## N-decorated O vacancy near the interface of amorphous SiO2 on amorphous InGaZnO4 (interface model 2), 1.3 angstroms inside the InGaZnO4 (amorphous) from interface 2
HSE06 results
remark: one site in one model
net spin moment of the cell at charge 0: 1 Bohr magnetons
length of the shortest bond formed by the N atom, with Zn, charge state 0: 1.972 Å
IAO charge on the nitrogen atom (q = 0): -0.83 e
largest Hirshfeld-projected spin on any one atom, an N atom, charge state 0: 0.82 Bohr magnetons

## substrate-free ZrO2 film 8 cation layers thick, cut parallel to the (011) plane of the monoclinic P21/c crystal, double-sided NH3 adsorption, 3 per side per 38 Å² cell
r2SCAN+rVV10 results
remark: not checked against measurements
effective coordination number in cation layer 1 from the surface, averaged over both faces: 6.6
effective coordination number in cation layer 2 from the surface, averaged over both faces: 6.7
effective coordination number in cation layer 3 from the surface, averaged over both faces: 6.7
effective coordination number in cation layer 4 from the surface, averaged over both faces: 6.7

## OSG (SiCOH) with one methyl group per three Si atoms (modeled as Si30C10O55H30), one Kr atom, TS, bottleneck of a single cell, ring of 12 Si + 12 O, center 1.58 Å from nearest unperturbed host atom, min. contact Kr–H 2.65 Å
r2SCAN+rVV10 results
remark: the glass is a bond-switching model
harmonic vibrational frequency of the guest's highest mode with the glass atoms frozen: 120 cm-1
2nd largest harmonic wavenumber of the guest species with the host immobilized: 80 cm-1

## In-Ga-Zn oxide (amorphous, 1:1:4 metal atomic ratio), In atom (neighbours O at 2.12, 2.13, 2.14, 2.22 and 2.37 Å; nearest metal Zn at 3.27 Å), melt-quench model no. 3, without defects
LAK ΔSCF on r2SCAN geometries results
remark: not checked against measurements; a learned potential made the glass
XPS chemical shift ΔEb of the In 3d level relative to its mean in the defect-free film: 0.31 eV